Formula	Space group	System	Theory	Remark	Result
MgSbF5	P21/c	-	DFT-PBE	-	unit-cell parameter a 5.642 Å; unit cell dimension b 10.16 Å; c 8.122 Å; interaxial angle β in the conventional cell 119.8 °
Co-Ir compound CoIr	C2/m	-	DFT-PBE	-	net magnetization 0.85 μB/atom
SnMg₂SiN₄	I4̄	-	MACE-MPA-0 (machine-learned potential)	-	softest optical mode frequency at q = 0 (negative if unstable) 201.8 cm^-1
iron	Fm3̄m	(111)-oriented surface, film thickness 17.7 Å	SCAN	doubtful	DOS within ~0.2 eV of E_F 1.700 states/eV per atom
SnGeO2	P4/nmm	neutral Cu interstitial, 32-atom cell, from the pure elements	DFT (LDA)	-	energy of formation 2.42 eV
Ru2NiAl3	Cmmm	(100) surface, 8.2 Å film	DFT-PBE	doubtful: it includes the strain energy of another functional's geometry	surface energy σ 2.26 J m⁻²
Bi₂Sb₂S₃Te₃	-	2D form	DFT-r2SCAN	doubtful	electron affinity 5.08 eV
gallium lutetium indium oxide (Ga₄Lu₃InO₁₂)	R3	-	SevenNet-l3i5 (machine-learned potential)	-	heat of formation -2.37 eV/atom
Sn₄Pb₂S₃Se₃	Pm	neutral tin vacancy defect (site 4 of 4), 24-atom supercell	RPBE	-	computed largest gap near E_F 0.311 eV; computed electronic gap between occupied and empty levels 0.000 eV
B₃BiAsSb	P3m1	(112̄0)-oriented surface, film thickness 3.7 Å	DFT-PBE	-	electron affinity 3.81 eV
indium gallium arsenide (InGa₅As₆)	P31m	(101̄0)-oriented surface, film thickness 12.1 Å	DFT-PBEsol	-	computed lowest direct bandgap 1.120 eV
tantalum sulfide (Ta₂S₅)	Pmmn	(010)-oriented surface, film thickness 22.5 Å	DFT-PBEsol	-	surface energy σ 0.58 J m⁻²
sodium titanium tin oxide (Na₈Ti₃SnO₁₂)	C2	-	r2SCAN+D3(BJ)	-	electron effective mass m* 1.26 m_e
Ta8C5	R-3m	-	DFT-PBEsol	-	mass density 14.95 g/cm^3; mean nearest-neighbour distance 2.170 Å; unit-cell parameter a 6.195 Å; c 15.11 Å; average nearest-neighbor distance around Ta (CN = 3) 2.173 Å
NbTaCS₂	-	2D form	DFT-r2SCAN	-	mean nearest-neighbour distance 2.334 Å; vertical height h between the lowest and highest atoms 5.594 Å; unit-cell parameter a 3.288 Å; unit cell dimension b 5.695 Å; average nearest-neighbor distance around Nb (CN = 6) 2.366 Å; average nearest-neighbor distance around Ta (CN = 6) 2.361 Å
ferroelectric lithium niobate	R3c	(112̄0)-oriented surface, film thickness 5.1 Å	DFT-PBEsol	-	surface energy σ 0.94 J m⁻²
Pb₅SSe₂Te₂	R3m	(010)-oriented surface, film thickness 8.8 Å	DFT-PBE	-	ionization potential (IP) 4.71 eV
Ir-Cu compound IrCu	R3̄m	(112̄0)-oriented surface, film thickness 8.0 Å	DFT-r2SCAN	-	DOS within ~0.2 eV of E_F 1.144 states/eV per atom
GeSi5C5Sn	P3m1	neutral Si vacancy (site 4 of 5), 36-atom cell, from the pure elements	DFT-PBE	doubtful: it includes the strain energy of another functional's geometry	energy of formation 6.20 eV
SnGeSeO₃	-	2D form	PW91	-	electron affinity 4.71 eV
cobalt iridium silicide (CoIrSi₄)	P4/mmm	(101)-oriented surface, film thickness 12.8 Å	vdW-DF	-	DOS within ~0.2 eV of E_F 0.359 states/eV per atom
Co2Cu	P-3m1	Fe substituting for Co (site 1 of 4), 4.17% Fe	DFT (LDA)	-	DOS within ~0.4 eV of E_F 0.994 states/eV per atom; spin polarization near E_F -40.86 %; net spin magnetic moment per cell 36.77 μ_B; largest local spin magnetic moment μ_spin 2.476 μ_B
Ta2ZrPtSe8	C2	-	PBE+D3(BJ)	-	mean atomic volume 21.8 A^3/atom
ordered RuGe₀.₅Si₀.₅	P2₁	-	vdW-DF-cx	doubtful: it includes the strain energy of another functional's geometry	heat of formation -0.40 eV/atom